Computed values

Compound, Symmetry, System, Functional, Remark, Result
MgNiP2O7, C2, "neutral O vacancy (site 3 of 4), 33-atom cell", HSE06, doubtful, calculated widest gap near the Fermi level 3.717 eV
triclinic Mg-Au compound Mg2Au9, "P-1, no. 2", "neutral Mg vacancy (V_Mg), 33 atoms per supercell", r²SCAN, -, mean outward shift of the defect site's first shell of neighbours -0.031 Å; largest shift of a host atom 0.060 Å
trigonal barium iron tin oxide Ba3FeSn2O9, "P-3m1, no. 164", -, MS-PBEl, -, net magnetic moment 0.3 μB/atom
Pb3Sn2Se5, Immm, "(100) surface, 8.5 Å film", HSE06, -, ionization energy 4.8 eV
Zr-Ti-Sn compound ZrTiSn, -, "(001)-oriented film, about 8 Å thick, orientation given in the ordered crystal's axes, with lead in place of the outermost tin", HSE12, doubtful: this k-mesh is coarse for a metal, work function 3.5 eV
tetragonal Sc-Ti-Ni compound ScTiNi2, "P4/mmm, no. 123", "(110)-oriented surface, 8.5-Å-thick slab", HSE06, -, calculated band gap 0.0 eV
trigonal ordered GaTe0.5S0.5, "P-3m1, no. 164", "free-standing 2D crystal, 1-layer-thick film", HSE06+D3, -, mean electron effective mass 0.21 m_e
orthorhombic zirconium germanide ZrGe, "Cmcm, no. 63", "(010)-oriented surface, 15.1-Å-thick slab", GAM, -, work function 3.3 eV